Calculated properties

Formula; Space group; System; Functional; Remark; Result
Ag2Ni3Mg; P-3m1; -; PBEsol; -; lowest zone-center optical phonon frequency (negative if imaginary) 97.15 cm⁻¹
BiPb2Sr; P4/mmm; biaxial ε∥ = -0.8%, (110) plane; vdW-DF-C09; doubtful: the differences between the cells may be largely numerical noise or rounding; lowest zone-center optical phonon frequency (negative if imaginary) 47.65 cm⁻¹
MgCdPb2Sb4; I-4; -; r2SCAN; -; lowest zone-center optical phonon frequency (negative if imaginary) 31.75 cm⁻¹
In4NAs3; R3m; biaxial ε∥ = -0.8%, (0001) plane; PET-OMat-S (machine-learned potential); -; lowest zone-center optical phonon frequency (negative if imaginary) 33.00 cm⁻¹
GaBP2; P-4m2; -; LDA; -; lowest zone-center optical phonon frequency (negative if imaginary) 166.7 cm⁻¹
AgAu4Ni; P4/mmm; -; SevenNet-l3i5 (machine-learned potential); -; lowest zone-center optical phonon frequency (negative if imaginary) 35.10 cm⁻¹
ordered Mg0.2Cd0.4Zn0.4O; R3m; biaxial ε∥ = -2%, (10-10) plane; PBEsol; -; lowest zone-center optical phonon frequency (negative if imaginary) 26.27 cm⁻¹
chalcopyrite ZGP; -; biaxial ε∥ = -0.5%, (110) plane; PBEsol; -; lowest zone-center optical phonon frequency (negative if imaginary) 92.28 cm⁻¹
VLiTe2; P6_3/mmc; (0001) plane strained biaxially by +2%, remaining dimensions unchanged; BEEF-vdW; doubtful: the result may have an error that comes from the set-up or the analysis; lowest zone-center optical phonon frequency (negative if imaginary) -124.6 cm⁻¹
BaSrHf3O8; Cm; -; PBEsol; -; "lowest zone-center optical phonon frequency (negative if imaginary) 84.12 cm⁻¹; mean electronic dielectric constant ε∞ 3.893; direction-averaged n(0) 1.973"
InZn2Hf3; P4/mmm; -0.5% strain applied along the [001] axis; HSE06; -; lowest zone-center optical phonon frequency (negative if imaginary) 60.88 cm⁻¹
zinc-blende boron arsenide; -; +3% strain applied along the [001] axis; PET-MAD-S 1.6 (machine-learned potential); -; lowest zone-center optical phonon frequency (negative if imaginary) 661.0 cm⁻¹
AlGa5P4As2; P3m1; uniaxial ε_[11-20] = +2%, ε⊥ = 0; PBEsol; -; lowest zone-center optical phonon frequency (negative if imaginary) 41.39 cm⁻¹
MgGa2; R-3m; -; LDA; -; lowest zone-center optical phonon frequency (negative if imaginary) 139.4 cm⁻¹
NiScLiSi; F-43m; biaxial ε∥ = -1.2%, (001) plane; Hartree-Fock; -; lowest zone-center optical phonon frequency (negative if imaginary) 182.2 cm⁻¹
CoCu2SiSe2Te2; C2; -; PET-OMat-S (machine-learned potential); not the ground state; lowest zone-center optical phonon frequency (negative if imaginary) 57.24 cm⁻¹
purple plague (AuAl2); Fm-3m; -; HSE06; -; lowest zone-center optical phonon frequency (negative if imaginary) 228.2 cm⁻¹
ordered In0.25Ga0.75P0.75As0.25; R3m; -; PBEsol; -; "lowest zone-center optical phonon frequency (negative if imaginary) 42.23 cm⁻¹; directionally averaged lattice thermal conductivity κL at 300 K 17.56 W m-1 K-1; lattice thermal conductivity κ⊥ (normal to c) at 300 K 21.16 W m-1 K-1; Tr(κL)/3 at 300 K with zero isotopic mass variance 18.09 W m-1 K-1"
gamma-molybdenum monocarbide; P-6m2; (0001) plane strained biaxially by +2%, remaining dimensions unchanged; PBEsol; -; lowest zone-center optical phonon frequency (negative if imaginary) 511.9 cm⁻¹
HfPt; P4/nmm; -; HISS; -; lowest zone-center optical phonon frequency (negative if imaginary) 65.55 cm⁻¹
2H-niobium disulphide; -; biaxial ε∥ = -2.4%, (0001) plane; BEEF-vdW; -; lowest zone-center optical phonon frequency (negative if imaginary) 15.26 cm⁻¹
CdSrBaAs2; Cmc2_1; biaxial ε∥ = -1%, (001) plane; HSE06; -; lowest zone-center optical phonon frequency (negative if imaginary) 62.28 cm⁻¹
Co3Pt2; R-3m; with the lattice vectors of Pt2Cu3; PBEsol; -; lowest zone-center optical phonon frequency (negative if imaginary) 56.18 cm⁻¹
ordered Ge1.5Si1.5C; Pmm2; pressurized to 6 GPa; HSE12s; -; lowest zone-center optical phonon frequency (negative if imaginary) 88.02 cm⁻¹
AlNiSc; P6_3/mmc; -; PBEsol; -; lowest zone-center optical phonon frequency (negative if imaginary) 86.77 cm⁻¹
MgLaNO; Pmc21; -; PBEsol; -; lowest zone-center optical phonon frequency (negative if imaginary) 88.11 cm⁻¹
ordered Sc0.8Ga0.2N; Immm; -; r2SCAN; -; lowest zone-center optical phonon frequency (negative if imaginary) 43.15 cm⁻¹
Sn3TaS4Se4; P3m1; -; rVV10; -; lowest zone-center optical phonon frequency (negative if imaginary) 50.12 cm⁻¹
C15 Cr2Ti; -; [001], [110] shear strain component = +1.12%; PET-OMat-S (machine-learned potential); -; lowest zone-center optical phonon frequency (negative if imaginary) 229.5 cm⁻¹
Al7P2N3Sb2; R3m; -; r2SCAN; -; lowest zone-center optical phonon frequency (negative if imaginary) -29.25 cm⁻¹
WIn6O12; R-3; -; r²SCAN+D3(BJ)-ATM; -; "lowest zone-center optical phonon frequency (negative if imaginary) 94.28 cm⁻¹; mean electronic dielectric constant ε∞ 4.809; direction-averaged n(0) 2.193; birefringence (ne − no) -0.064"
NiRu3Mo2; P-6m2; -; SevenNet-l3i5 (machine-learned potential); -; lowest zone-center optical phonon frequency (negative if imaginary) 40.48 cm⁻¹